Calculated properties

niobium subcarbide (space group P-3m1), neutral carbon vacancy defect, 27-atom cell, C-rich by PET-OMat-S (machine-learned potential) => formation energy 2.50 eV
GaAlInH$_{9}$ (space group P3m1) by DFT (r2SCAN) (remark: doubtful: it includes the strain energy of another functional's geometry) => ΔH$_{mix}$ relative to GaAl$_{2}$H$_{9}$ (P-3m1) and GaIn$_{2}$H$_{9}$ (P-3m1) 10.81 meV per atom
Ga$_{3}$AlAs$_{3}$Sb (space group Pmm2) by PET-OMat-S (machine-learned potential) => average volume per atom 25.2 Å³/atom
ScGa$_{3}$Al$_{2}$N$_{6}$ (space group Cm) by PBEsol0 => computed energy band gap 4.70 eV
Si$_{4}$Ge$_{3}$C (space group P-43m), neutral germanium vacancy defect, 32-atom cell, from the pure elements by DFT-PBE => formation energy 1.84 eV
3C-carborundum (space group F-43m), neutral lithium interstitial, 32-atom cell by PBE0 (remark: doubtful) => total magnetic moment per cell 0.250 μ_B, largest single-site spin moment (m$_{max}$) 0.003 μ_B
Mg$_{2}$Cd$_{2}$SeTe$_{3}$ (space group Pmmm), neutral selenium on the tellurium site (next to 2 Cd and 4 Mg), 32-atom cell, from the pure elements by AM05 (remark: doubtful: it includes the strain energy of another functional's geometry) => formation energy -0.44 eV
gallium(II) telluride, freestanding sheet by HSE06+D3(BJ) => conduction band minimum below the vacuum level 3.35 eV